DFT results

At the r2SCAN-D4/SMD//B3LYP-D4 level, Ge–H bond cleavage in the germanium cluster model GeH(GeH3)2-H by OH⁻ in aqueous solution (reactants plus 4 explicit H2O, etchant conc. 1 M, direct non-adduct route) (remark: this method missed its lab check; no saddle was found, so a constrained structure stands in for it) shows a relative Gibbs free energy of TS1 (Ge-O bond making, Ge-H bond breaking, 25 °C, separated reactants = 0) of 120.7 kJ mol⁻¹.

At the optB88-vdW//rev-vdW-DF2 level, the reaction 2 MoO2Cl2(g) → Mo(s) + MoCl4(g) + 2 O2(g) (remark: this method missed its lab check, putting depositions too far uphill) shows a reaction energy without zero-point or thermal corrections of 10.42 eV, a reaction free energy at 200 °C with each gas at 1 bar of 9.68 eV, a reaction free energy at 300 °C with each gas at 1 bar of 9.54 eV and a reaction free energy at 400 °C with each gas at 1 bar of 9.39 eV.

According to transition-state theory on r2SCAN+rVV10, the reaction [C2H5O]* + Hf(NMe2)4 → NMe2* + [C2H5O]Hf(NMe2)3 (Hf(NMe2)4 = tetrakis(dimethylamido)hafnium) at a full inhibitor layer of ethanol (bound by EtOH + OH* → C2H5O* + H2O; 4.5 per nm²) on hydroxylated monoclinic ZrO2(-111), with 4.5 bridging OH per nm² (1.33 nm² cell, gas at 10 Pa) (remark: not checked against measurements; from a constrained structure, not a true saddle; other bonds change too; with estimated vibrations) has a log10(net TOF / s⁻¹) at 150 °C, without competing reactions of -16.9, a log10(net TOF / s⁻¹) at 250 °C, without competing reactions of -15.2 and a log10(net TOF / s⁻¹) at 350 °C, without competing reactions of -14.1.

According to RPBE//rev-vdW-DF2, the reaction Ir(Me-amd)(CO)2(g) → Ir(s) + 11/4 C(s) + CO2(g) + N2(g) + 9/4 CH4(g) (Me-amd: N,N'-dimethylacetamidinate) (remark: this method missed its lab check, putting depositions too far uphill) has a reaction energy without zero-point or thermal corrections of -2.54 eV, a reaction free energy at 200 °C with each gas at 1 bar of -4.49 eV, a reaction free energy at 300 °C with each gas at 1 bar of -4.85 eV and a reaction free energy at 400 °C with each gas at 1 bar of -5.20 eV.

At the one-shot HSE06 on r2SCAN+rVV10 orbitals and geometries level, an antipolar Pbca Hf0.5Zr0.5O2 (001) slab in vacuum (5 cation layers) (bare slab with cations ordered in alternating Hf and Zr planes, Miller indices for a 10.0 × 5.2 × 5.1 Å cell) (remark: not checked against measurements; the k-mesh can miss a band edge) shows an electron affinity E_vac − EC (bulk EC, avg. of both faces) of 2.32 eV.

According to ωB97M-V without VV10//ωB97X-D3(BJ), gaseous NiCl(OH) (name: chloro(hydroxo)nickel) has a permanent dipole moment of 1.94 D.

According to CCSD(T)//ωB97X-D3(BJ), the gas-phase DEA pathway of Mo(CO)2(NO) with Mo(CO)2⁻ as the ionic fragment and NO as the neutral fragment (remark: not checked against measurements; some of this molecule's thresholds have a large triples correction; spin-contaminated) has a minimum energy thermochemically required for the reaction at 0 K of 1.39 eV.

According to LAK on r2SCAN geometries, an In atom (bonded to 6 O at 2.14 to 2.35 Å) in InGaZnO4 quenched into the amorphous state at 3 K ps⁻¹ (pristine, quenched model 4) (remark: such values missed their lab check, which had only other elements; a learned potential made the glass) has an indium-115 quadrupolar coupling C_Q of 154 MHz.

At the DD-PBE0 level, O-site N in amorphous In-Zn mixed oxide ([In]:[Zn] = 2:1) (O site originally coordinated by four In atoms at 2.07, 2.15, 2.23 and 2.52 Å) (remark: a learned potential made the glass; not checked against measurements, and a related check on crystals missed; a single hole may be bound too weakly; one site in one model) shows an effective two-electron correlation energy (U_eff) of -0.52 eV.

According to r2SCAN, O at the Σ13 (431)[-111] symmetric tilt grain boundary in fcc Cu (substituting on the most compressed Cu site, one solute atom per 0.98 nm²) (remark: this method missed its lab check; the solute relaxes over 1 Å off that site) has an energy change on moving the solute from an interstitial site in bulk Cu to the segregation site of -0.17 eV.

At the HSE06 level, a tellurium substitutional on oxygen in monoclinic HfO2 (3-fold Hf-coordinated O site, mean distance 2.08 Å, total magnetic moment 0 μB for q = +2 and 1 μB for q = +1) (remark: it has rearranged away from the named sites; one charge is never the lowest (negative U); such barriers missed their lab check, and real ones can be far lower) shows an activation barrier for capture of an electron at charge +2, Marcus model of 0.12 eV.

At the ωB97M-V/SMD//B3LYP-D4 level, the third transition state in the aqueous cleavage of the Ge-O bond of Ge(OH)2F-OSiH3 (a cluster model of SiGe's oxide) by H3PO4 (3 further explicit waters, etchant at 1 mol/L, associative path; at this point: Ge-O breaks) shows a WBI of the Ge–O bond to the leaving group of 0.12, an IAO charge on the central Ge atom of 1.84 e and a q_IAO(leaving O) of -0.89 e.

According to r2SCAN-D4//rev-vdW-DF2, the sublimation Cu2(C5H10NSe2)4(s) → Cu2(C5H10NSe2)4(g) (C5H10NSe2 has SMILES CCN(CC)C(=[Se])[Se-]) (molecular crystal, space group P21/c, 2 formula units per primitive cell) (remark: the same calculation in rev-vdW-DF2 missed its lab check on differences between like compounds) has an energy of sublimation in the static-lattice approximation of 246.2 kJ mol⁻¹, an enthalpy of sublimation at 298 K, estimated as the static sublimation energy minus 2RT of 241.3 kJ mol⁻¹ and a DFT-D4 dispersion term in the electronic sublimation energy of 138.4 kJ mol⁻¹.

At the ωB97M-V/C-PCM//B3LYP-D4 level, the aqueous cleavage of the Ga-As bond of Ga(OH)2(H2O)-AsH2 (a cluster model of GaAs) by HF2⁻ (3 further explicit waters, etchant at 1 mol/L, a path on which the metal first binds the new group) (remark: this method missed its lab check; in ωB97M-V/SMD it lies below a neighboring minimum, so is no barrier from that side; the vibrations don't confirm a saddle; includes the metal's uptake of water; the metal may hold too few waters) shows a free energy at 25 °C of the third activated complex (cleavage of the Ga-As bond) with the separated reactants taken as zero of 2.8 kJ mol⁻¹.

At the r2SCAN-D4/SMD//B3LYP-D4 level, hydrolytic Si–N scission by liquid H2O in a Si(NH2)F2-NHSiH3 cluster representing silicon nitride (pure water, 3 explicit water molecules added, associative alternative to the lowest pathway identified) (remark: this method missed its lab check; the vibrations don't confirm a saddle; ωB97M-V's Si-N barriers are far below those from measured etch rates) shows a largest free energy barrier at 25 °C measured from the reactants or any preceding minimum of 61.2 kJ mol⁻¹.

According to B3LYP-D4/C-PCM with no outer waters, [Ir(NH3)3(H2O)3]³⁺(aq) (octahedral, spin multiplicity 1) has a max. harmonic vib. freq. of 3771 cm^-1.

According to r2SCAN+rVV10//rev-vdW-DF2, Al3Pt2 (P-3m1) (remark: not checked against measurements) has a Gf at 200 °C (harmonic phonon calculation) of -1.037 eV/atom, a Gf at 300 °C (harmonic phonon calculation) of -1.034 eV/atom and a Gf at 400 °C (harmonic phonon calculation) of -1.030 eV/atom.

According to PBEsol+SOC + Landauer transport, fcc Ir Σ5 (210)[001] symmetric tilt grain boundary with Mg segregant (occupying Ir lattice sites, 3.03 solutes per nm²) (remark: the same calculation in r2SCAN missed its lab check on pure metals' clean boundaries; may not be converged) has an impurity-induced excess boundary resistance (resistance × area) of 0.198 fΩ m², a specific resistance (resistance × area) of 0.694 fΩ m², an average reflection probability R of 57.6 % and a Landauer conductance per unit area of 0.8297 ×10¹⁵ S/m².

At the scalar-relativistic r2SCAN level, a neutral Fe atom interacting with a neutral Nb atom in vacuum (lowest state found, referenced to the free atoms) (remark: not checked against measurements) shows a two-body interaction energy at 1.2 Å separation of 29.65 eV, a two-body interaction energy at 1.3 Å separation of 15.26 eV, a two-body interaction energy at 1.4 Å separation of 6.754 eV, a two-body interaction energy at 1.5 Å separation of 1.973 eV, a two-body interaction energy at 1.6 Å separation of -0.502 eV and a two-body interaction energy at 1.8 Å separation of -2.179 eV.

At the r2SCAN+rVV10//rev-vdW-DF2 level, an adlayer of TiCp on N/Ti-terminated TiN(100) (surface cell area 1.34 nm²) (remark: not checked against measurements; may be too high, as it was run without spin) shows an integral formation energy per adsorbate at 2.2 nm⁻², Ti(s)/CH4(g)/H2(g) references of 4.86 eV.

At the ωB97M-V//PBE0-D3(BJ) level, the gas-phase reaction P(SMe)3 → P(SMe)2 + SMe (remark: not checked against measurements) shows a bond dissociation energy at 298 K (as an enthalpy) of 257.0 kJ mol⁻¹, a Gibbs free energy change of the reaction at 298 K and 1 bar of 204 kJ mol⁻¹, a Gibbs free energy change of the reaction at 500 K and 1 bar of 168 kJ mol⁻¹ and a Gibbs free energy change of the reaction at 700 K and 1 bar of 132 kJ mol⁻¹.

According to LAK on r2SCAN geometries, an O atom (bonded to 2 In, 1 Ga and 1 Zn; to 1 In, 1 Ga and 1 Zn without the defect; 2.41 Å from the defect) at interstitial H (charge -1; as a hydroxyl; nearest metals Zn at 2.2 Å, In at 2.5 Å, In at 2.6 Å, Ga at 2.7 Å and Zn at 2.7 Å) in amorphous InGaZnO_x (In/Ga/Zn molar ratio 2/2/1) (remark: such values missed their lab check; a learned potential made the glass; metals trap two of the electrons, and in HSE06 such forms are almost never as stable as charge +1; includes a lasting rearrangement of the glass) has a nuclear quadrupole coupling constant C_Q of ¹⁷O of 2.66 MHz.

According to r2SCAN+rVV10, O-deficient, Be-doped monoclinic HfO2 (P21/c), 3.12% of cation sites holding Be and 1.56% of O sites empty for charge neutrality (in-plane lattice fixed to the polar phase's (001) plane at 0% biaxial strain, most stable orientation of this phase, one Hf31BeO63 special quasirandom structure) has an average AIM (Bader) charge of Be of 1.76 e, an average AIM (Bader) charge of Hf of 2.72 e and an average AIM (Bader) charge of O of -1.37 e.

At the PBE0-D3(BJ)//ωB97X-D3(BJ) level, the gas-phase dissociative ionization e⁻ + SiHMeCl → SiHCl + CH3⁺ + 2 e⁻ (remark: not checked against measurements) shows a minimum energy thermochemically required for the reaction at 0 K of 12.60 eV.

At the CCSD(T)//ωB97X-D3(BJ) level, the gas-phase dissociation n-C6H14 → CH3CH2CHCH2CH2CH3 + H (parent molecule: hexane) (remark: not checked against measurements) shows a dissociation energy at 0 K of 4.20 eV.

At the optB88-vdW//rev-vdW-DF2 level, the reaction 5 MoO2Cl2(g) + 22 SiHCl3(g) → Mo5Si3(s) + 19 SiCl4(g) + H2(g) + 10 H2O(g) (remark: this method missed its lab check, putting depositions too far uphill) shows a reaction energy without zero-point or thermal corrections of -5.77 eV, a reaction free energy at 200 °C with each gas at 1 bar of -4.25 eV, a reaction free energy at 300 °C with each gas at 1 bar of -4.22 eV and a reaction free energy at 400 °C with each gas at 1 bar of -4.18 eV.

According to HSE06 + transition-state theory with a kT/h prefactor, ordinary oxygen site in the vicinity of the interface of amorphous Al2O3 on amorphous InGa3Zn2O8 (6.5 Å into the amorphous InGa3Zn2O8 from interface 2, total charge +1, reaction: O-H → H on another O, sought towards the channel's middle) (remark: one path at one site in one model; not checked against measurements) has a log10 of the reverse-reaction rate per second with zero-point vibrational energy correction, 125 °C of 9.6 and a log10 of the reverse-reaction rate per second with zero-point vibrational energy correction, 400 °C of 11.2.

At the r2SCAN+rVV10 level, the ligand transfer F* + SiHCl(CH3)2 → H* + SiFCl(CH3)2, which hands H to a top Al atom (originally bonded to 2 O and 2 F) on amorphous Al2O3 with 7.2 F per nm² (1.11 nm² cell) (remark: one patch of a glass that a learned potential made; the surface is metastable, as it has a lower form) shows a ΔE_ZPE for the barrier measured from the adsorbed state of -0.02 eV, a ZPE correction to the transition-state energy (vs. separated reactants) of 0.04 eV, a ΔZPE of adsorption before reaction of 0.06 eV and a zero-point contribution to the reaction energy with reactants and products both at infinite separation of -0.02 eV.

At the HSE06 ΔSCF on r2SCAN geometries level, a boron self-interstitial in BN (F-43m) (charge -1, atom: N with 3 B at 1.32 to 1.37 Å, 1.3 Å from the defect) (remark: such values missed their lab check) shows a N 1s core-level shift (CLS) referenced to the ideal bulk crystal of -4.62 eV.

At the PBEsol on HSE06 geometries level, the germanium-silicon pair (Ge_Si–Si_i) in diamond cubic Si (charge -1, spin 1/2, about Cs symmetry, nucleus: Si with 4 Si at 2.33 to 2.35 Å, 3.99 Å from the atom with the most spin, mean of 2 alike) (remark: probably depends on the cell's size; sensitive to the k-mesh; the isotropic part lacks core polarization) shows a ²⁹Si isotropic hyperfine coupling constant of -35.1 MHz and an anisotropic part b of the silicon-29 hyperfine interaction (where A∥ = a + 2b) of -0.29 MHz.

At the HSE06 on r2SCAN+rVV10 geometries level, B-doped layered hexagonal Al0.67Sc0.33N (8.33% of cation sites, layers held flat) (in-plane lattice fixed to that of wurtzite (0001) at +1% biaxial strain, one Al28Sc16B4N48 special quasirandom structure) (remark: not checked against measurements) shows an energy above the wurtzite film of 165.3 meV per formula unit.

According to binary-encounter-Bethe (BEB) theory on Hartree-Fock orbitals with an ωB97M-V threshold, gaseous OsO2Cl2 (name: dichlorodioxoosmium) (remark: not checked against measurements; Hartree-Fock's electronic state may differ from DFT's) has an electron collisional ionisation rate coefficient in a Maxwellian plasma with kT_e = 2 eV of 1.4e-16 m³/s, an electron collisional ionisation rate coefficient in a Maxwellian plasma with kT_e = 3 eV of 1.4e-15 m³/s, an electron collisional ionisation rate coefficient in a Maxwellian plasma with kT_e = 5 eV of 1.1e-14 m³/s and an electron collisional ionisation rate coefficient in a Maxwellian plasma with kT_e = 10 eV of 7e-14 m³/s.